Calculated properties

HSE06 on r2SCAN geometries run on amorphous In-Ga-Zn oxide (In:Ga:Zn = 2:3:1), O atom (bonded to 2 In and 1 Ga at 1.85 to 2.12 Å), defect-free, quenched sample 4 (remark: such values missed their lab check; a learned potential made the glass) finished: C_Q (e²qQ/h) of ¹⁷O = 4.69 MHz
r2SCAN+rVV10 run on Pt(111)/w-AlN(0001)/Pt(111) capacitor in short circuit, 8 cation planes thick, fcc Pt strained to fit the film, abrupt single-domain model, with 2/3 N added for each outermost cation at its top interface, polarized away from the top interface, planes counted from the interface that the polarization points away from (remark: not checked against measurements; an electrode reconstructed) finished: polar cation–anion off-centring along the film normal in cation layer 1 = 0.58 Å, polar cation–anion off-centring along the film normal in cation layer 2 = 0.58 Å, polar cation–anion off-centring along the film normal in cation layer 3 = 0.58 Å, polar cation–anion off-centring along the film normal in cation layer 4 = 0.58 Å, polar cation–anion off-centring along the film normal in cation layer 5 = 0.58 Å, polar cation–anion off-centring along the film normal in cation layer 6 = 0.58 Å
DD-r2SCAN run on monoclinic ZrO2 [P21/c], F on O's site next to Ti on Zr's site, in its lowest form at each charge (remark: not checked against measurements) finished: charge-state +1 relaxation volume, Fermi level pinned to the valence band edge = -6.2 Å³, relaxation volume at charge +1, Fermi level at the bottom of the conduction band = -5.9 Å³, sensitivity of the defect formation energy to biaxial tensile strain in the (001) plane, charge state +1, electron chemical potential at the VBM = 130 meV/%, strain derivative of the defect formation energy under uniaxial tension along [100], charge state +1, Fermi level at the VBM = 59 meV/%
harmonic transition-state theory on rev-vdW-DF2 run on surface reaction Ni(cyclo[CCHCHCHCH])(CH₂CHCH₂)(ads) → Ni(CH₂CHCH₂)(ads) + cyclo[CCHCHCHCH](ads) on NiAl(100) (Al termination) (remark: this method missed its lab check on barriers; an adsorbate's ring lies on the surface, and has nearly left its metal; the saddle has no imaginary mode on a rigid slab; close to its periodic image, so may depend on the cell's size) finished: log10 of the rate constant of the forward reaction in s⁻¹ at 200 °C = 7.1, log10 of the rate constant of the forward reaction in s⁻¹ at 300 °C = 8.2, log10 of the rate constant of the forward reaction in s⁻¹ at 400 °C = 9.0
r2SCAN+rVV10 run on bismuth cluster containing 4 atoms, supported on aluminum(111), most favorable adsorption geometry found, cluster unreacted with the surface (remark: this method missed its lab check) finished: average adatom–adatom binding energy per atom of the cluster, isolated-adatom reference (positive = attractive) = -0.12 eV, single-atom removal energy, referenced to an isolated adatom on the surface = -0.14 eV, average energy per atom needed to remove all atoms of the cluster from the surface to vacuum as free atoms = 2.73 eV, reaction energy for dissociation into adsorbed fragments of 2 and 2 atoms = -0.11 eV
CCSD(T)//ωB97X-D3(BJ) run on protonolysis reaction PtF₆(g) + HBr(g) → PtBrF₅(g) + HF(g) (remark: the same calculation in ωB97M-V missed its lab check on activation energies; strong spin-orbit coupling is left out; its basis overbinds saddles with such heavy atoms, so the barrier is probably too low) finished: enthalpy of the transition state at 298 K relative to the separated reactants for step 2 of 2 on the triplet pathway = -73.7 kJ mol⁻¹
HSE06 on r2SCAN geometries run on amorphous In-Ga oxide (In:Ga = 1:2), O atom (bonded to 1 In and 2 Ga; 2.48 Å from the defect) at interstitial H (charge -1; as H on metal; nearest metals Ga at 1.6 Å, Ga at 1.8 Å, Ga at 2.9 Å, Ga at 3.1 Å and In at 3.2 Å) (remark: such values missed their lab check; a learned potential made the glass; usually not the lowest form at this charge; includes a lasting rearrangement of the glass) finished: C_Q (e²qQ/h) of ¹⁷O = 5.21 MHz
hybrid DFT (HSE06) run on indium zinc oxide (amorphous, 1 In per 1 Zn), interstitial H (charge 0; as H on metal; nearest metals Zn at 1.7 Å, In at 2.1 Å, In at 2.4 Å, In at 3.0 Å and In at 3.3 Å) (remark: not checked against measurements; a learned potential made the glass; the structure isn't a minimum in HSE06) finished: negative-U indicator E(q) − [E(q+1) + E(q−1)]/2, positive if this form is never stable, counting only the hydride at -1 = 2.51 eV
r2SCAN+rVV10 run on Mo(110)/w-Al₀.₆₇Sc₀.₃₃N(0001)/Mo(110) capacitor in short circuit, 8 cation planes thick, ordered alloy with zigzag chains of the rarer cation, bcc Mo strained to fit the film, abrupt single-domain model, with Sc in place of all the outermost cations at its top interface, polarized toward the top interface, at the interface that the polarization points toward (remark: not checked against measurements) finished: areal density of contacts between scandium in the film and molybdenum in the electrode = 33.8 per nm², closest Sc(film)···Mo(electrode) contact = 2.97 Å, interatomic distance averaged over Sc(film)···Mo(electrode) contacts = 3.40 Å
BEEF-vdW on rev-vdW-DF2 geometries run on bare rutile TiO2(110), ordered monolayer of the alcohol C8H18O (R-OH → RO* + H*, R = octyl, H* on a surface anion), 2.61 molecules per nm², 1 per cell (remark: this kind of calculation missed its lab check; sensitive to the slab's thickness; such changes were mostly too negative) finished: work function shift ΔΦ on coating (vacuum-level step, excluding band bending) = -1.28 eV
r2SCAN on r2SCAN+rVV10 geometries run on GeS₂ in non-crystalline form, reaction Ge-S + H2S → Ge-SH + H-S of one molecule with one Ge-S bond, one site chosen for a low-lying TS, d(Ge–S) = 2.15 Å, ∠Ge–S–Ge = 105°, 3 S on the attacked Ge, 2 Ge on the leaving S (remark: not checked against measurements; a learned potential made the glass) finished: insertion energy of the intact molecule from the gas phase to a site beside the bond in the empty glass = -0.81 eV
harmonic transition-state theory on optB88-vdW//rev-vdW-DF2 run on the reaction Ir(CH2CHCH2)(CO)3* + O* → Ir(CH2CHCH2)(CO)2* + CO2* on Ir(211) (remark: the same calculation in rev-vdW-DF2 missed its lab check on barriers) finished: log10 of the forward rate coefficient in s⁻¹ per surface site at 200 °C, for unit coverages of the reactants = 3.4, log10 of the forward rate coefficient in s⁻¹ per surface site at 300 °C, for unit coverages of the reactants = 4.9, log10 of the forward rate coefficient in s⁻¹ per surface site at 400 °C, for unit coverages of the reactants = 6.0, log10 of the reverse rate constant in s⁻¹ at 300 °C, per site at unit coverages = -5.9